Computed values

With r2SCAN, we obtain for a Ga atom (bonded to 4 O; 3.86 Å from the defect) at an O vacancy with one H 4.0 Å away (charge +1; as H on metal; the missing O was bonded to 3 Ga; the metals nearest to the vacant site are Ga at 1.7 Å, Ga at 2.1 Å, Ga at 2.4 Å, Ga at 3.0 Å and Ga at 3.4 Å) in amorphous gallium-zinc oxide (5:1 Ga:Zn) (remark: not checked against measurements; a learned potential made the glass; includes a lasting rearrangement of the glass; without the cell's charged background, about 0.2 eV higher per unit of positive charge; with the core hole its sign may differ) an initial-state Ga 1s binding-energy shift (relative to its element's mean in the defect-free film) of -0.09 eV and an initial-state Ga 1s binding-energy shift (relative to the same atom without the defect) of 0.06 eV.